RbCaI3 in Pnma
functional: r²SCAN+rVV10
magnetic moment: 0.00 μB/atom

TiP (titanium monophosphide) in P6_3/mmc
functional: DFT (r2SCAN)
magnetic moment: 0.00 μB/atom